First-principles data

- BaCaZr₂O₆ in #38: r²SCAN (remark: doubtful: it includes the strain energy of another functional's geometry) relative energy E_rel vs. the P4/mmm (form 1) polymorph -22.77 meV atom⁻¹
- L12 PdCu₃ in #221, starting from the Pm-3m structure: PBEsol (remark: doubtful: it includes the strain energy of another functional's geometry) relative energy E_rel vs. the P4/mmm (form 1) polymorph 3.22 meV atom⁻¹